DFT results

When rhombohedral CuFeF6 (R-3, rhombohedral) (start: HSE06) is calculated with spin-polarised G₀W₀@HSE06 (with PBE+U's spin-orbit coupling added), the band gap by G0W0 from HSE06 with spin-orbit coupling is 4.41 eV, the splitting of the conduction edge between the spins by G0W0 from HSE06 with spin-orbit coupling is 2.48 eV and the margin from the conduction edge up to the lowest empty d level by G0W0 from HSE06 with spin-orbit coupling is 0.00 eV. When monoclinic Na3Ni3PtO8 (C2/m, monoclinic) (start: HSE06) is calculated with spin-polarised G₀W₀@HSE06 (with PBEsol+U's spin-orbit coupling added), the band gap by G0W0 from HSE06 with spin-orbit coupling is 1.75 eV, the splitting of the conduction edge between the spins by G0W0 from HSE06 with spin-orbit coupling is 0.57 eV and the margin from the conduction edge up to the lowest empty d level by G0W0 from HSE06 with spin-orbit coupling is 0.00 eV. When rhombohedral AgCoF3 (R-3c, rhombohedral) (start: HSE06) is calculated with spin-polarised G₀W₀@HSE06 (with PBE+U's spin-orbit coupling added), the band gap by G0W0 from HSE06 with spin-orbit coupling is 4.56 eV, the splitting of the conduction edge between the spins by G0W0 from HSE06 with spin-orbit coupling is 0.00 eV and the margin from the conduction edge up to the lowest empty d level by G0W0 from HSE06 with spin-orbit coupling is 3.01 eV. When monoclinic CdFeF4 (P2/c, monoclinic) (start: HSE06) is calculated with spin-polarised G₀W₀@HSE06 (with PBE+U's spin-orbit coupling added), the band gap by G0W0 from HSE06 with spin-orbit coupling is 3.94 eV, the splitting of the conduction edge between the spins by G0W0 from HSE06 with spin-orbit coupling is 0.00 eV and the margin from the conduction edge up to the lowest empty d level by G0W0 from HSE06 with spin-orbit coupling is 2.59 eV.